Measurements on Cu3Sb (phase not stated) find a formation enthalpy of -2.5 kcal/mol (298 K). Within r2SCAN meta-GGA, epsilon-tricopper antimonide is found to have a ΔHf of 0.10 eV atom⁻¹. the +0.5%-strained heterostructure on GaN with the barrier sequence (AlN)_12(GaN)_2, a top contact of NbC and In incorporated in channel plane 5 was studied in DFT (PBEsol) (remark: planes in order from the GaN), where its carrier density per unit area equals 22.9 10¹²/cm², its mean height of the potential barrier equals 1.99 eV, its smallest out-of-plane buckling of a nitride atomic layer equals 0.56 Å, its depth of the electron gas equals 9.47 Å and its subband spacing equals 0.833 eV. Within r2SCAN meta-GGA, InGeSbO6 [P312] is found to have a ΔHf of -1.74 eV atom⁻¹. Na2PdP2 [Cmcm] was studied in r2SCAN+rVV10, where its ΔHf equals -0.52 eV atom⁻¹.